Computed values

r2SCAN predicts that Pt₄SeS₃O₁₆ in Imm2 (remark: doubtful: the cell and its end members may not have kept one structure) has a PtSeO₄–PtSO₄ mixing energy (Cmcm endmembers as reference) of 1.818 meV per atom.
MS-B86bl predicts that neutral C in an interstitial position in ZrNb₂N₃ in R32 (supercell size: 48 atoms, reference: pure elements) (remark: doubtful: it includes the strain energy of another functional's geometry) has a formation energy of 4.68 eV.